Simulation summary

formula; space group; method; density of states within about 0.2 eV of the Fermi energy [states/eV per atom]
Rh3Zn2; R-3m; r2SCAN; 0.975